Computed values

Mg2SiGeO6 (R3) was studied in rigid-ion Morse (force field), where its volume equals 9.6 Å³ per atom.
ordered In0.6Ga0.4As (R3m) (+3% biaxial strain parallel to (0001)) was studied in N12, where its energy relative to the unstrained cell equals 16.57 meV/atom and its mean in-plane stress, positive in tension equals 3.359 GPa.
LaEr2Ga (P4/mmm) was studied in PBEsol (remark: doubtful), where its formation energy equals -0.35 eV per atom.
Within HSE06, Ir2PbGe (P-6m2) is found to have a computed band gap of 0.00 eV.
Within HSE06, Ba2MgF6 (I4/mmm) (+1.5% biaxial strain parallel to (001)) is found to have a computed smallest direct gap of 9.070 eV.
Within MACE-MPA-0 (machine-learned potential), Pb5C2Ge3 (R3m) (external pressure of 4 GPa) is found to have a lowest optical phonon at the zone centre (negative if imaginary) of 17.28 cm⁻¹.
Within PBEsol+DMFT, W3MoS3Se5 (P3m1) is found to have a largest lasting moment of a d shell in the paramagnet of 0.042 μB and a largest instantaneous moment of a d shell of 1.749 μB.
LaAgGa2 (R-3m) was studied in AM05, where its density of states within about 0.2 eV of the Fermi level equals 0.469 states/eV per atom and its mean Fermi velocity equals 5.381 10⁵ m/s.